With DFT-r2SCAN, we obtain for an In atom (bonded to 5 O at 2.10 to 2.27 Å) in amorphous InGaZnO4 cooled from the melt at 3 K/ps (undefected host, quenched structure no. 5) (remark: such values missed their lab check, which had only other elements; a learned potential made the glass; the sign means little, as η is near 1) a ¹¹⁵In NMR quadrupolar coupling parameter C_Q of 129 MHz and an electric-field-gradient (EFG) asymmetry η of 0.98.